Calculated properties

With GFN1-xTB (tight binding), we obtain for zinc blende SiGe a shear modulus (VRH average) of 39.11 GPa, a Young's modulus (Voigt–Reuss–Hill average) of 100.2 GPa and a relative total energy (P3m1 phase taken as zero) of -5.61 meV/atom.